* α-Al₂O₃ [R3̄c], gallium-calcium pair (Ga(Al)–Ca(Al)), charge 0, spin 1/2, about C1 symmetry, nucleus: Al with 6 O at 1.81 to 2.03 Å, 2.0 Å from the atom with the most spin: DD-PBE0 on HSE06 geometries (remark: the isotropic part lacks core polarization) isotropic hyperfine parameter a for ²⁷Al -15.4 MHz, b(²⁷Al) = (A∥ − A_iso)/2 -0.52 MHz
* 2H-AlN, zirconium-titanium pair (Zr(Al)–Ti(Al)), charge +1, spin 1/2, about Cs symmetry, nucleus: Al with 4 N at 1.87 to 1.90 Å, 2.96 Å from the atom with the most spin, mean of 2 alike: DD-PBE0 on HSE06 geometries (remark: the isotropic part lacks core polarization) isotropic hyperfine parameter a for ²⁷Al 3.55 MHz, b(²⁷Al) = (A∥ − A_iso)/2 0.62 MHz